Simulation summary

We ran PBEsol on Hf2TaNbGe2 (No. 71) and found that its density of states within about 0.2 eV of the Fermi level is 0.473 states/eV per atom, its shear modulus (Hill average) is 67.47 GPa, its Young's modulus (Hill average) is 177.9 GPa, its Poisson's ratio (Hill average) is 0.319, its longitudinal speed of sound in a polycrystal is 4.588 km/s and its transverse speed of sound in a polycrystal is 2.368 km/s.
We ran EAM (force field) on the (100) surface of TaCo3 (I4/mmm) (3.6 Å film) and found that its surface energy is 2.3 J/m2.
We ran MACE-MPA-0+D3(BJ) (machine-learned potential) on Sn2LaBi3Pb2O12 (No. 146) and found that its bulk modulus is 65 GPa.
We ran HSE06 on the Mg2Pd4AuBi (11-20) surface (No. 166) (4.5 Å film) and found that its work function is 4.2 eV.
We ran HSE06 on La3HfBi5 (No. 193) and found that its density of states within about 0.4 eV of the Fermi level is 0.243 states/eV per atom.
When YSc2In3N6 (Pmm2) is calculated with revM06, the calculated widest gap near the Fermi level is 4.218 eV and the calculated gap between filled and empty levels is 4.218 eV.
When Pb substituting for Hf in Hf2Si (I4/mcm) (1 in 16) is calculated with PBEsol, the substitution energy is 2.3 eV.
We ran LC-ωPBE on Ba2V3O9 (No. 4) (remark: doubtful) and found that its calculated widest gap near the Fermi level is 8.709 eV.
We ran r2SCAN on Ba3CaSr2Fe2O12 (No. 81) and found that its largest spin moment on one atom is 2.470 μB.
When the (100) surface of Sc4CS3 (I4/mmm) (12.6 Å film) is calculated with HISS, the calculated band gap is 0.0 eV.
When B2 ruthenium monosilicide is calculated with r2SCAN, the lattice constant a is 2.914 Å. Experiment gives RuSi (Pm-3m) a = 2.9 Å (α, CsCl type).
We ran HISS on the (100) surface of Mg3Y2Co2 (Cmmm) (3.7 Å film) (remark: doubtful: it includes the strain energy of another functional's geometry) and found that its surface energy is 0.7 J/m2.
We ran SG4 on a Sb_{As} center (site 1 of 2) in Y8SiAs4S3 (No. 166) (1 in 8) (remark: doubtful: it includes the strain energy of another functional's geometry) and found that its substitution energy is 1.1 eV.
We ran HISS+SOC on the barium calcium tungstate (110) surface (No. 225) (5.9 Å film) and found that its ionization energy is 6.3 eV.
When the (100) surface of Mg3Hg2Se5 (I-4m2) (8.5 Å film) is calculated with HISS (remark: doubtful: it includes the strain energy of another functional's geometry), the surface energy is 0.4 J/m2.
We ran r2SCAN on MgZr3Pd12 (No. 123) and found that its lattice constant a is 3.990 Å and its lattice constant c is 15.90 Å.
We ran r2SCAN on Pd8TaIn7 (Cmmm) (middle pair) and found that its shortest distance between the two Ta atoms is 4.680 Å.
When Se substituting for Cd in chalcopyrite CdSiAs2 (I-42d) (1 in 10) is calculated with DD-PBE0, the calculated widest gap near the Fermi level is 1.162 eV and the calculated gap between filled and empty levels is 1.162 eV. Measurements on undoped CdSiAs2 (chalcopyrite, I-42d) find a band gap of 1.51 eV.
We ran v2-sregTM on TiRh4Zn2Al (No. 123) and found that its density of states within about 0.4 eV of the Fermi level is 0.253 states/eV per atom.
We ran TASK on a Ni_{Cu} center (site 2 of 2) in Cu6InSn (No. 187) (1 in 18) (remark: doubtful) and found that its density of states within about 0.4 eV of the Fermi level is 0.277 states/eV per atom.
When Li6NCl3 (P-3m1) is calculated with HSE06, the lattice constant a is 3.615 Å, the lattice constant c is 12.46 Å, the density is 1.907 g/cm³, the mean distance to the nearest neighbour is 2.257 Å and the shortest distance between two atoms is 1.901 Å.
When a Ta_{Mn} center in MnGa4 (No. 166) (1 in 6) is calculated with PBEsol, the substitution energy is 0.8 eV.
When zincblende zinc sulfide is calculated with vdW-DF, the calculated widest gap near the Fermi level is 2.020 eV and the calculated gap between filled and empty levels is 2.020 eV. As measured, it has a band gap of 3.68 eV (zinc blende, direct, bulk).
We ran DD-RSH-CAM on BaHfAs2O8 (No. 147) and found that its calculated widest gap near the Fermi level is 8.050 eV and its calculated gap between filled and empty levels is 8.050 eV.
We ran LDA on a neutral V_{Sc} center in Sc3ZrO (No. 221) (40-atom cell, from the pure elements) (remark: doubtful: it includes the strain energy of another functional's geometry) and found that its defect formation energy is 3.0 eV.
When La2MnAuN (No. 123) is calculated with PBEsol+SOC, the density of states within about 0.4 eV of the Fermi level is 0.957 states/eV per atom, the largest spin moment on one atom is 3.133 μB and the largest orbital moment on one atom, in size is 0.007 μB.
We ran TM on a neutral V_{Y} center (next to 4 S and 2 Se) in YAgSSe (No. 35) (32-atom cell, from the pure elements) (remark: doubtful: it includes the strain energy of another functional's geometry) and found that its defect formation energy is 7.7 eV.
When YZnSn2 (P4/nmm) is calculated with r2SCAN, the density of states within about 0.2 eV of the Fermi level is 0.377 states/eV per atom.
When the (110) surface of MgAg2TeSe4 (Imma) (11.1 Å film) is calculated with PBEsol, the mean distance to the nearest neighbour is 2.680 Å, the distance between the film's outermost nuclei is 8.856 Å and the shortest distance between two atoms is 2.604 Å.
When AuCu2NiSn2 (No. 12) is calculated with SevenNet-l3i5 (machine-learned potential), the volume is 17 Å³/atom.
We ran HSE06 on a Ga_{Al} center (site 4 of 7) in WAl4 (No. 8) (1 in 24) and found that its density of states within about 0.4 eV of the Fermi level is 0.250 states/eV per atom.
We ran PBEsol on a (10-10) thin film of Ti3Nb3GeSi2 (about 12 Å thick (on the ordered crystal's own axes), with Sn for the outermost Si) and found that its density of states within about 0.2 eV of the Fermi level is 0.774 states/eV per atom.